Compound, Symmetry, System, Functional, Work function [eV]
orthorhombic Ti5C4O(001) surface, Immm, film thickness 15.2 Å, r2SCAN, 3.50